{"compound": "a-InGaZnO4 at a low density of 5.53 g/cm³", "system": "In atom (neighbours O at 2.06, 2.09, 2.30, 2.35 and 2.38 Å; H at 1.92 Å; nearest metal Zn at 3.14 Å; 1.92 Å from the defect) at an O vacancy holding two H (charge +2; as one H on metal and a hydroxyl; the missing O was bonded to 2 In and 1 Zn; nearest metals In at 2.1 Å, In at 2.1 Å, Zn at 2.6 Å, Zn at 3.6 Å and Zn at 3.6 Å)", "method": "r2SCAN", "remark": "such values missed their lab check, which had only other elements; a learned potential made the glass; the sign means little, as η is near 1", "¹¹⁵In nuclear quadrupole coupling constant (C_Q) [MHz]": 240, "electric field gradient asymmetry parameter": 0.99}